Simulation summary

diamond cubic Si (space group Fd-3m), Al on Si's site next to interstitial O, net spin 0 μB at charge +1 and 1 μB at charge 0 | r2SCAN meta-GGA (remark: one charge is never the lowest (negative U); one charge would lose its carrier to a band; from an extrapolated curve; such values missed their lab check) | E_rel (q = +1, from the q = 0 geometry) 0.29 eV | E_rel (q = 0, from the q = +1 geometry) 0.95 eV
reaction Ru(hfac)* + H* → Ru* + Hhfac* on Ru(0001), Hhfac: hexafluoroacetylacetone (enol), hfac: hexafluoroacetylacetonate | rev-vdW-DF2 (remark: this method missed its lab check; the barrier may be far too high, as the path may not begin at the reactant's lowest pose; an earlier saddle may be higher) | activation energy relative to the separately adsorbed reactants 1.42 eV
diffusion of the pair of substitutional Ge and a vacancy on Al sites along the Σ5 (310)[001] symmetric tilt grain boundary in L12 Al3Sc | RPBE (remark: not checked against measurements) | defect segregation energy, E_seg, from the Al3Sc bulk to the boundary (negative for attraction) -1.40 eV
adsorbed MoO3 on the (321) surface of molybdenum, 1.11 nm² cell | optB88-vdW//rev-vdW-DF2 (remark: not checked against measurements; at best metastable in rev-vdW-DF2; lies above a mixture of thinner and denser layers in rev-vdW-DF2) | average binding energy per adsorbate at 1.8 per nm², with negative meaning bound -7.22 eV | average binding energy per adsorbate at 2.7 per nm², with negative meaning bound -7.35 eV
bare Cu(111), O atom (in C4H10AlO; bonded to C and Al, and to Cu of the surface) of the adsorbed product of the step AlMe2(OiPr) → AlMe(OiPr)* + Me*, coverage 1.14 per nm² | r2SCAN on r2SCAN+rVV10 geometries (remark: the product may have lower forms) | Q_Bader of O (ground state) -1.35 e | final-state Bader charge of O, including the core-hole charge -0.81 e | extra electrons in the adsorbate's Bader volumes with the core hole relative to the ground state (overestimate of charge transfer) 0.55
CuAu-type GaInAs2, substitutional palladium on the gallium site (PdGa), net spin 0 μB at charge +1 and 1 μB at charge 0 | r2SCAN + one-dimensional multiphonon theory with HSE06 coupling (remark: such values missed their lab check badly, and real capture can be far faster) | hole capture cross section by direct multiphonon emission at 300 K for the defect in charge state 0 2e-14 cm²
α-AlF3(01-12), six-coordinated site, reaction Al(CH3)* + 2 F* → Al vacancy + AlF2(CH3)(g) at a top Al atom (originally bonded to 6 F), 1.92 nm² cell | HSE06-D3(BJ)//r2SCAN+rVV10 (remark: not checked against measurements) | etch product desorption energy 4.93 eV
bilayer of GaSe-type Ga2SeTe (Se-Ga-Ga-Te from the bottom) on ZrSe2 with its upper layer shifted 7/12 of the cell's long diagonal from AbC CbbC stacking, sites lettered from the bottom, anions in capitals, strained to a common lattice, AbC AccA is at 1/3 | r2SCAN+rVV10 (remark: not checked against measurements) | energy relative to AbC AccA stacking 18.12 meV per unit cell | vertical distance between the nearest atomic planes of adjacent layers 3.287 angstrom | Δφ (electrostatic potential in vacuum, above minus below) 341.0 mV
reaction Ti(CH3CH(CH3)O)* → Ti* + CH3CH(CH3)O* on Si/Ti-terminated C54-TiSi2(131) (axes a < b < c) | r2SCAN+rVV10//rev-vdW-DF2 (remark: the same calculation in rev-vdW-DF2 missed its lab check) | ETS − EIS, with the adsorbed reactant as initial state 0.76 eV
wet-etch step in which aqueous HF2⁻ breaks the Si-O bond of the SiO2 cluster model SiF3-OSi(OH)3, 1 further explicit water, etchant at 1 mol/L, associative path | ωB97M-V/SMD//B3LYP-D4 (remark: this method missed its lab check; the change with temperature is unreliable; with so few waters the barrier may be far off) | ΔG‡ at 80 °C (maximum rise in G from the reactants or any prior minimum) 33.7 kJ/mol | common logarithm of the transition-state theory (TST) rate per bond per second in 1 molar etchant at 80 °C 7.9
a 5-atom Pd cluster on bare wurtzite ZnO(10-10), unreacted with the surface | r2SCAN+rVV10 (remark: this method missed its lab check; the flat form isn't level) | flat-lying to heaped or upright conversion energy -0.18 eV
bixbyite-structure In2O3(111) fluorinated to 3.4 F per nm², ligand transfer F* + Sn(acac)2 → acac* + SnF(acac), which hands acac to a top In atom (originally bonded to 3 O and 3 F), 1.78 nm² cell | rev-vdW-DF2//r2SCAN+rVV10 (remark: r2SCAN+rVV10 missed its lab check on barriers; a higher saddle may lie on the way; a lower path may exist; the barrier may be largely the molecule's release from another site; the reagent may bind far more strongly at the surface's O) | activation energy from the adsorbed state 0.88 eV
the gas-phase ligand exchange VOCl3 + AlI3 → VOCl2I + AlClI2 | CCSD(T)//ωB97X-D3(BJ) (remark: not checked against measurements) | ΔrH(298 K) -11.8 kJ/mol
amorphous SiO2 with 4.1×10¹⁴ F atoms/cm², etch step (*O)2SiF2 + Cl(g) → (*O)SiClF2 + *O• (Cl• breaking the Si-O back bond, from the Si side), at a site where one Si atom starts bonded to F at 1.56, F at 1.58, O at 1.60, O at 1.61 Å, 1.45 nm² cell | transition-state theory on r2SCAN+rVV10 (remark: this method missed its lab check on barriers; a lower path may exist; one patch of a glass that a learned potential made; one site of one small amorphous model; semilocal DFT tends to lower or remove radicals' barriers; the surface is metastable, as it has a lower form) | log10 of the unimolecular rate constant in s⁻¹ at 25 °C, adsorbed state to transition state -14.7 | log10 of the unimolecular rate constant in s⁻¹ at 250 °C, adsorbed state to transition state -3.1 | log10 of the unimolecular rate constant in s⁻¹ at 600 °C, adsorbed state to transition state 3.1
m-zirconium oxide, complex formed by substitutional calcium on the zirconium site and substitutional germanium on the zirconium site (CaZr–GeZr), charge -2, atom: Ca with 7 O at 2.22 to 2.48 Å, part of the defect | HSE06 ΔSCF on r2SCAN geometries (remark: such values missed their lab check, which had only other elements) | Ca 2p XPS chemical shift vs. Ca on the Zr site (q = -2) 0.35 eV
amorphous In-Ga-Zn oxide (In:Ga:Zn = 5:1:3), Zn atom (bonded to 4 O; 3.13 Å from the defect) at interstitial H (charge -1; as a hydroxyl; nearest metals Zn at 2.4 Å, Zn at 2.5 Å, In at 2.7 Å, In at 3.0 Å and Zn at 3.1 Å) | r2SCAN meta-GGA (remark: not checked against measurements; a learned potential made the glass; it may ionize in a larger cell; metals trap two of the electrons, and in HSE06 such forms are almost never as stable as charge +1; without the cell's charged background, about 0.2 eV higher per unit of positive charge; with the core hole its sign may differ) | initial-state Zn 1s core-level binding energy shift relative to the Zn average in the defect-free film -0.45 eV | change in the atom's initial-state Zn 1s binding energy on introducing the defect -0.33 eV
an O vacancy near the interface of amorphous SiO2 on β-Ga2O3(-201), 1.2 Å into the β-Ga2O3 from interface 2, at a site bonded to 3 Ga + 1 Si | HSE06 hybrid DFT (remark: one site in one model; a metastable level; not converged with the cell's size; this method missed its lab check; includes rebonding) | vertical level above valence band of β-Ga2O3 (charge +1 to +2) 0.84 eV | structural relaxation energy after vertical charging, q = +1 to q = +2 3.03 eV | offset ΔQ of the potential energy minima in the configuration coordinate diagram, +2/+1 6.8 amu^½ Å
H_i close to the Si(111)–Si3N4 boundary, 0.1 Å into the amorphous Si3N4 from interface 2, bonded to 1 N at charge +1, bonded to 1 Si at charge -1 | HSE06 hybrid DFT (remark: one site in one model) | net spin moment of the cell at charge -1 0.00 μ_B | nearest-neighbor distance of the H atom, to Si, charge state -1 1.521 angstrom | q_IAO(H), charge state -1 -0.20 e
gas-phase dissociation SeMe(OtBu) → Se(OtBu) + CH3 | B2GP-PLYP-D3(BJ)//ωB97X-D3(BJ) (remark: not checked against measurements) | dissociation energy at 0 K 2.42 eV
hafnium zirconate (HfZrO4) (space group Pc, monoclinic), complex formed by substitutional nitrogen on the oxygen site and substitutional scandium on the hafnium site (NO–ScHf), polar orthorhombic phase, Hf and Zr in alternate (001) planes, charge +2, on the O site with 2 Hf at 2.04 to 2.13 Å and 1 Zr at 2.17 Å, atom: Sc with 6 O at 2.01 to 2.25 Å and 1 N at 2.09 Å, part of the defect | r2SCAN ΔSCF (remark: such values missed their lab check, which had only other elements) | Sc 2p XPS chemical shift vs. Sc on the Hf site (q = -1) -0.34 eV | initial-state contribution to the Sc 2p core-level shift relative to substitutional Sc on the Hf site in charge state -1 -0.31 eV | final-state component of the Sc 2p CLS (vs. Sc_Hf with q = -1) -0.03 eV
cubic tantalum mononitride (TaN) (space group Fm-3m, cubic), unsupported 3.08-nm-thick nanosheet with (100) faces, made, 14 atomic layers, 300 K, current along [011] | PBEsol + non-self-consistent spin-orbit coupling on rescaled r2SCAN geometries (remark: not checked against measurements; partly reconstructed from the ideal cut) | ballistic conductance per unit width for a Fermi level shift of -0.2 eV 53.9 G₀/nm | ballistic conductance per unit width for a Fermi level shift of -0.1 eV 55.3 G₀/nm | ballistic conductance per unit width for a Fermi level shift of +0.1 eV 54.1 G₀/nm | ballistic conductance per unit width for a Fermi level shift of +0.2 eV 53.3 G₀/nm
a-In-Ga-O (cation ratio In:Ga = 2:1), In atom (with a share of the trapped electrons; neighbours O at 2.20, 2.22, 2.27, 2.30 and 2.44 Å; nearest metal Ga at 2.93 Å; 2.07 Å from the defect) at an O vacancy (charge 0; the missing O was bonded to 1 In and 2 Ga; nearest metals Ga at 1.5 Å, In at 2.1 Å, Ga at 2.1 Å, In at 3.0 Å and In at 3.5 Å) | r2SCAN meta-GGA (remark: a learned potential made the glass) | ns(defect) − ns(no defect) within the same atom's sphere 0.09
elemental silver (Ag), complex formed by substitutional vanadium and a lattice vacancy, in the lowest form on its migration path | DFT (PBEsol) (remark: a rival form or path lies close; this method missed its lab check) | elastic dipole P, with Pij = P δij (positive for expansion of the host) -4.7 eV
H transfer to the surface (SiH2I2* → SiHI2* + H*) on the Si-terminated (112) slab of tetragonal WSi2 with a preadsorbed O layer of 12.9 atoms nm⁻², 1.24 nm² cell | harmonic transition-state theory on RPBE//rev-vdW-DF2 (remark: the surface itself rearranges; may include a further rebuilding of the surface) | log10 of the reverse rate coefficient in s⁻¹ per surface site at 300 °C, for unit coverages of the reacting species -0.2 | log₁₀ of the reaction probability per gas-surface collision at 300 °C, without blocking by the layer -19.1